CdGe$_2$ZnSe$_4$ (P4mm, tetragonal), 3 GPa by rev-vdW-DF2 → density of states within about 0.4 eV of the Fermi level 0.317 states/eV per atom
WMo$_3$O$_{12}$ (Pm, monoclinic) by DFT-LDA → hole mass (harmonic mean over directions) 1.687 m_e
Si$_6$GeSn$_5$ (Cm, monoclinic), +4.5% shear deformation between [010] and [001] by GGA-PBEsol → energy relative to the unstrained cell 3.864 meV/atom, shear stress 0.991 GPa
In$_8$P$_3$As$_5$ (Pm, monoclinic), Pm-ordered, unlike-pair fraction 42% by r2SCAN meta-GGA → density 5.246 g/cm³, mean distance to the nearest neighbour 2.595 Å, lattice constant a 10.44 Å, lattice constant b 4.265 Å, lattice constant c 10.45 Å, β of the conventional cell 109.5 °
MnFeNi$_6$ (P4/mmm, tetragonal), (110) plane strained biaxially by +1.2% by MEAM (force field) → energy relative to the unstrained cell 3.317 meV/atom, mean in-plane stress, positive in tension 3.868 GPa
gallium(II) sulfide, freestanding sheet, under an in-plane biaxial strain of +2.4% by r2SCAN meta-GGA → electron affinity 3.93 eV
SbNbSe$_4$ (P$\bar{6}$m2, hexagonal) by PBE+D3(BJ) → density 6.428 g/cm³, mean distance to the nearest neighbour 2.703 Å, lattice constant a 3.524 Å, lattice constant c 12.74 Å, mean distance from the Se site to its 3 nearest neighbours 2.703 Å
YSc$_2$AlN$_4$ (P2/m, monoclinic) by GW (G0W0@PBE) → theoretical smallest direct gap 0.907 eV
α-germanium telluride, (11$\bar{2}$0) plane strained biaxially by +1.6% by WC → theoretical smallest direct gap 0.627 eV
KSrCO$_3$F (P$\bar{6}$m2, hexagonal), constrained to the KCaCO$_3$F lattice by vdW-DF-cx → mean electron effective mass 0.61 m_e
Ru$_2$Cu (I4/mcm, tetragonal) by PET-OMat-S (machine-learned potential) → formation energy 0.45 eV/atom
Sr$_2$ScBiO$_6$ (P4/mmm, tetragonal) by GGA-PBE → volume 14.7 Å³/atom